{"compound": "tetragonal Ni5Sc4Sr(110) surface", "space_group": "P4/mmm", "system": "6.8 Å thin film", "method": "GGA-PBEsol", "WF [eV]": 3.2}
{"compound": "orthorhombic Au2EuGe2", "space_group": "Fmmm", "method": "SevenNet-l3i5 (machine-learned potential)", "V/N [Å3/atom]": 22}
{"compound": "CrPt6In", "space_group": "P4/mmm", "system": "Pb substituting for In, 1 in 4", "method": "MACE-MPA-0 (machine-learned potential)", "energy of substitution [eV]": 1.3}
{"compound": "hexagonal Al2Cu3Ti(10-10) surface", "space_group": "P6_3/mmc", "system": "7.1 Å thin film", "method": "r²SCAN", "E_surf [J m-2]": 2.0}
{"compound": "tetragonal Cr8Mo(101) surface", "space_group": "I4/mmm", "system": "8.1 Å thin film", "method": "r²SCAN", "DOS within ~0.2 eV of EF [states/eV per atom]": 0.932}
{"compound": "tetragonal Nb4O5", "space_group": "P4_2/nmc", "system": "La_Nb center, 1 in every 16 substituted", "method": "r²SCAN+SOC", "remark": "doubtful: it includes the strain energy of another functional's geometry", "energy of substitution [eV]": 0.3}
{"compound": "ScBiO3", "space_group": "R-3", "system": "neutral Bi vacancy, 30-atom cell", "method": "LAK", "maximum atom-resolved spin moment [μB]": 0.109}
{"compound": "hexagonal Ni2CoRu(11-20) surface", "space_group": "P-6m2", "system": "7.6 Å thin film", "method": "WC", "WF [eV]": 4.3}